DFT results

## In4Sb3P (Cm), +1% uniaxial strain along [001]
HISS results
calculated band gap: 0.34 eV

## TaWNb2P4 (Fmm2)
PBEsol+DMFT results
calculated band gap: 0.00 eV

## Ti2Au2NiCuZn2 (P-4m2)
vdW-DF3-opt1 results
calculated band gap: 0.00 eV

## ScAlN2 (I4_1/amd), (001) in-plane biaxial strain of -0.75%
GLLB-SC results
calculated band gap: 2.55 eV

## NbVInC (P-3m1)
LDA results
calculated band gap: 0.00 eV

## GeSiC (Imm2), -3% uniaxial strain along [100]
HSE06 results
calculated band gap: 0.00 eV

## Hf3Mo2Pd (P4/mmm), constrained to the Nb3Mo2Pd lattice
BLYP results
calculated band gap: 0.00 eV

## Cu2GeS2Te (Imm2), -2% [010] uniaxial strain
HSE12s results
calculated band gap: 1.15 eV

## Sr2Ge4Sb3As (Cm)
r2SCAN results
calculated band gap: 0.19 eV

## CsSnF3 (R3c)
LDA results
calculated band gap: 3.63 eV

## TaNb5S6 (P-31m), (0001)-plane biaxial strain: +3%, cell clamped out of plane
LDA results
calculated band gap: 0.00 eV

## Ni2Ga2Al (P-3m1), +0.5% biaxial strain in the (0001) plane
TPSS results
calculated band gap: 0.00 eV